Computed values

At the HSE06 level, ordered Sn0.5Ge0.5Se (Pmn21, #31) (biaxially strained by +1.6% in the (010) plane) shows a calculated Eg^dir of 1.321 eV.